Simulation summary

Q: What does r2SCAN meta-GGA give for Ta3TiC3 (R3m)?
A: The average DOS within approximately ±0.4 eV of the Fermi level is 0.387 states/eV per atom.

Q: What does SevenNet-l3i5 (machine-learned potential) give for BiTaK4Sb2O12 (I4/mmm)?
A: The arithmetic mean of the Voigt and Reuss shear moduli is 94.50 GPa, the Young's modulus (Voigt–Reuss–Hill average) is 224.3 GPa, the highest zone-center phonon frequency of the computed cell is 819.3 cm⁻¹ and the excess enthalpy over a mechanical mixture of P4/mmm K2TaSbO6 and P4/mmm K2BiSbO6 is 5.249 meV per atom.